formula & symmetry & case & theory & remark & result \\
\hline
Ru(0001) (clean) & - & band of the symmetric C-H stretch of CH3 bonded to Si (one mode per cell) at the reacting site before the step Cl* + SiMe3* → SiMe3Cl (earlier: SiMe3Cl dissociates at its bond to Cl), in-plane cell area of 1.0 nm² & r2SCAN+rVV10 & - & mean bond length ⟨r⟩ of the stretching bonds 1.096 Å; Cartesian interatomic force constant along the bond 29.8 eV/Å² \\
W_6 cluster supported on a MoS$_{2}$ monolayer & - & lowest-energy geometry found, no chemical reaction with the support & rev-vdW-DF2 & the same calculation in r2SCAN+rVV10 missed its lab check; rests on an intact structure that is metastable against reacting with the surface & −E$_{form}$ per atom of the adsorbed cluster, relative to isolated adatoms (positive = stable) 3.48 eV; detachment energy of one atom to an isolated adatom 4.91 eV; formation energy per atom with respect to bulk metal 2.96 eV; mean adsorption energy per atom relative to free atoms (positive = exothermic) 5.77 eV; dissociation energy into adsorbed 3-atom and 3-atom clusters 7.34 eV \\
3C-gallium phosphide & - & Sn$_{\mathrm{P}}$ & r2SCAN with HSE06 band edges & this method missed its lab check & highest thermodynamically stable charge state 1 e; lowest stable net charge -1 e \\
monoclinic gallium oxide & - & Li$_{\mathrm{Ga}}$–N$_{\mathrm{O}}$ pair, lowest-energy configuration for each charge state & DD-r2SCAN & the supercell may bias an open shell's anisotropy; not checked against measurements & lowest principal value of the force dipole tensor at defect charge q = +1, Fermi level at the top of the valence band (positive when it dilates the crystal) 3.4 eV; intermediate principal value of the force dipole tensor (elastic dipole, positive for dilation of the crystal) in the +1 charge state, E$_{F}$ at the valence band top 6.9 eV; most positive principal value of the elastic dipole tensor for charge state +1, Fermi level pinned at the VBM (positive for an expansive defect) 9.6 eV \\
gas-phase reaction Al(CH3CH(CH3)O)(CH3)2 + Si(NH2)4 → Al(NHSi(NH2)3)(CH3CH(CH3)O)(CH3) + CH4 & - & second reactant: a molecular model of an amino group; surface modeled: silicon nitride & ωB97M-V//ωB97X-D3(BJ) & not checked against measurements; the new group bends back onto the metal, which a surface may not allow & enthalpy change of the reaction at 298 K -156.5 kJ/mol; reaction Gibbs free energy (T = 100 °C, p = 1 bar) -132.7 kJ/mol; reaction Gibbs free energy (T = 200 °C, p = 1 bar) -126.1 kJ/mol; reaction Gibbs free energy (T = 300 °C, p = 1 bar) -119.2 kJ/mol; reaction Gibbs free energy (T = 400 °C, p = 1 bar) -112.3 kJ/mol \\
V_O near the Al$_{2}$O$_{3}$/Ge(001) interface & - & 3.5 Å into the amorphous Al$_{2}$O$_{3}$ film, measured from interface 1 (top (001) surface of Ge in contact with Al$_{2}$O$_{3}$), site with 3-fold coordination to Al & TASK & one site in one model; one charge is only metastable; includes a wider rearrangement of the stack; not converged with the cell's size; a lower structure may be missing; the same calculation in HSE06 missed its lab check & ε(+2/+1) − E$_{VBM}$, Ge 2.23 eV; ε(+2/0) − E$_{VBM}$, Ge 1.40 eV \\
monoclinic ZrO2 & P21/c & vacancy of Zr, net spin 0 μB at charge 0 and 1 μB at charge -1 & DD-r2SCAN & a lower electronic state was found; such values missed their lab check & energy released on relaxing charge state 0 from the equilibrium geometry of charge state -1 to its own 2.46 eV \\
non-crystalline In–Ga–Zn oxide with [In]:[Ga]:[Zn] = 10:1:1 & - & In atom (bonded to 7 O; to 6 O without the defect; 3.84 Å from the defect) at an O vacancy holding one H (charge +1; as H on metal; the missing O was bonded to 3 In; nearest metals In at 2.1 Å, In at 2.2 Å, In at 2.3 Å, In at 3.5 Å and In at 3.8 Å) & LAK on r2SCAN geometries & such values missed their lab check, which had only other elements; a learned potential made the glass; the sign means little, as η is near 1 & ¹¹⁵In NMR quadrupolar coupling parameter C_Q 134 MHz \\
gaseous La(iPrCp) & - & name: (isopropylcyclopentadienyl)lanthanum & r2SCAN-D4//ωB97X-D3(BJ) & not checked against measurements & VDE (anion) 0.62 eV \\
amorphous SiO$_{2}$ with a methylated surface, used as a model of SiOCH, having 2.8 Si-CH$_{3}$ and 1.4 OH per square nanometer & - & reaction O-H* + SiH3Cl → O-SiH3* + HCl, cell footprint 1.45 nm², gas pressure set to 10 Pa & transition-state theory on HSE06-D3(BJ)//r2SCAN+rVV10 & r2SCAN+rVV10 missed its lab check on sticking probabilities; one patch of a glass that a learned potential made; the slab may have a lower form & k$_{B}$ T² d ln k/dT for the reaction from the adsorbed state at 250 °C 1.07 eV; log10(k/s⁻¹) from the adsorbed state at 250 °C 1.1; log k$_{b}$ (base 10, backward reaction, s⁻¹) at 250 °C 1.0; lg of the reactive collision probability at the surface at 250 °C -9.9 \\
NbHCp2 adsorbed on Si-terminated NbSi2(10-12) & - & - & optB88-vdW//rev-vdW-DF2 & the same calculation in rev-vdW-DF2 missed its lab check & formation energy relative to Nb(s), CH$_{4}$(g) and H$_{2}$(g) 8.98 eV \\
3R-indium monoselenide & - & Mo$_{\mathrm{i}}$ & DD-RSH-CAM & - & nearest-neighbour distance d$_{NN}$ of Mo (neighbour: Se), charge +3 2.68 Å; nearest-neighbour distance d$_{NN}$ of Mo (neighbour: Se), charge +2 2.69 Å; nearest-neighbour distance d$_{NN}$ of Mo (neighbour: Se), charge +1 2.76 Å \\
amorphous In-Ga-Zn oxide (In:Ga:Zn = 1:1:2) & - & Zn atom (bonded to 4 O; 3.34 Å from the defect) at an O vacancy (charge +2; the missing O was bonded to 2 In and 2 Zn; nearest metals Zn at 2.1 Å, In at 2.1 Å, In at 2.5 Å, Zn at 2.7 Å and Zn at 3.3 Å) & DFT-r2SCAN & not checked against measurements; a learned potential made the glass; without the cell's charged background, about 0.2 eV higher per unit of positive charge; with the core hole its sign may differ & Zn 1s BE shift (initial state only) vs. mean Zn BE of the defect-free film 0.37 eV; Zn 1s binding energy shift in the initial-state approximation, relative to the same atom without the defect 0.44 eV \\
gaseous FeI(CO)4 & - & name: tetracarbonyliodoiron & PBE0-D3(BJ)//ωB97X-D3(BJ) & not checked against measurements & vertical ionization potential 8.20 eV; adiabatic ionisation energy 8.10 eV \\
LaF3(0001) & - & reaction La* + TMEDA(g) → La(TMEDA)* (TMEDA = tetramethylethylenediamine) at a top La atom (originally bonded to 9 F), 1.33 nm² cell & ωB97M-V//r2SCAN+rVV10 & not checked against measurements & ligand uptake energy (negative = exothermic) -1.46 eV \\
gas-phase ligand-exchange reaction MoOCl$_{4}$ + Al(C$_{2}$H$_{5}$)$_{3}$ → MoO(C$_{2}$H$_{5}$)Cl$_{3}$ + Al(C$_{2}$H$_{5}$)$_{2}$Cl & - & - & transition-state theory with Eckart tunneling on PW6B95-D3(BJ)//ωB97X-D3(BJ) & not checked against measurements; overstated, as the saddle lies below the reactants & common logarithm of the high-pressure limiting rate coefficient in cm³ molecule⁻¹ s⁻¹ at 100 °C -10.7; common logarithm of the high-pressure limiting rate coefficient in cm³ molecule⁻¹ s⁻¹ at 200 °C -11.8; common logarithm of the high-pressure limiting rate coefficient in cm³ molecule⁻¹ s⁻¹ at 300 °C -12.5; common logarithm of the high-pressure limiting rate coefficient in cm³ molecule⁻¹ s⁻¹ at 400 °C -13.0 \\
gas-phase reaction AlCl2(NHtBu) → AlCl2(NH2) + Me2C=CH2 & - & - & transition-state theory on CCSD(T)//PBE0-D3(BJ) & not checked against measurements & log10[k∞(200 °C)/s⁻¹] -20.2; log10[k∞(300 °C)/s⁻¹] -14.1; log10[k∞(400 °C)/s⁻¹] -9.9 \\
low-density non-crystalline InGaZnO$_{4}$ (mass density 4.75 g/cm³) & - & O atom (bonded to 2 In and 1 Zn; 3.92 Å from the defect) at an O vacancy holding two H (charge +2; as one H on metal and a hydroxyl; the missing O was bonded to 2 In and 1 Ga; nearest metals Ga at 1.7 Å, In at 2.0 Å, In at 2.4 Å, Ga at 3.3 Å and Zn at 3.8 Å) & DFT-r2SCAN & such values missed their lab check; a learned potential made the glass & ¹⁷O C_Q 4.38 MHz; asymmetry η$_{Q}$ of the quadrupole coupling tensor 0.51 \\
gaseous SnO⁻ & - & doublet, anion of: tin monoxide & ωB97X-D3(BJ) & - & distance between the tin and oxygen atoms 1.868 Å \\
H-covered Si(110) with one adatom bound to each topmost Si & - & etch step (*Si)SiF3 + HF(g) → *SiH + SiF4(g) (HF breaking the last Si-Si back bond; once the site has reacted with 2 HF), simulation cell of 1.25 nm² & HSE06-D3(BJ)//r2SCAN+rVV10 & r2SCAN+rVV10 missed its lab check on barriers; may include the relief of strain in an etched pit & reverse activation barrier with respect to the adsorbed final state 4.19 eV \\
Si2N2O on Si(001) & - & Si dangling bond (backed by three Si, a centre of the Pb family) near the interface, 0.8 Å into the Si from interface 1, total charge 0, reaction: Si• + HF → Si-F + H & r2SCAN+rVV10 & one path at one site in one model; the released atom ends up bonded, not free; an end point may not be fully relaxed; not checked against measurements & activation energy of the reverse reaction 1.81 eV \\
vacant O site near the boundary between non-crystalline Al$_{2}$O$_{3}$ and non-crystalline InGaZn$_{4}$O$_{7}$ & - & 0.2 Å into the amorphous Al2O3 from interface 1, total charge +1, reaction: H in the O vacancy → the vacancy + H on a nearby anion & HISS & one path at one site in one model; may include a change elsewhere in the stack; not checked against measurements & E$_{a}$ (forward) 1.54 eV; activation energy of the reverse reaction 1.28 eV; energy difference between final and initial states, E$_{f}$ − E$_{i}$ 0.26 eV \\
gaseous TiF4(NH3)⁺ & - & doublet, in loosely held pieces, cation of: amminetetrafluorotitanium & ωB97X-D3(BJ) & - & Hirshfeld partial charge on titanium 0.90 e; lowest F Hirshfeld atomic charge -0.20 e; Hirshfeld charge of the most positive fluorine atom -0.17 e; Hirshfeld atomic spin population of titanium 0.00; Hirshfeld ρ$_{s}$ per F atom 0.00 \\
monoclinic HfO$_{2}$ of space group P21/c doped with La at a 3.12% cation-site fraction and F at a 1.56% anion-site fraction & - & stress-free, Hf$_{31}$LaO$_{63}$F SQS supercell, one configuration & r2SCAN+rVV10 & - & CN_eff(F) 2.8; mean bond length of fluorine atoms 2.187 Å \\